Calculated properties

Compound & Symmetry & Method & Remark & Formation energy referenced to the Immm phases of Ba$_2$PdO$_3$ and Ca$_2$PdO$_3$ [meV/atom] \\
\hline
Ba3CaPd2O6 & C2 & r2SCAN meta-GGA & - & 30.16 \\
ordered Ba$_{0.5}$Ca$_{1.5}$PdO$_3$ & C2 & vdW-DF-cx & doubtful: the cell and its end members may not have kept one structure & 40.81 \\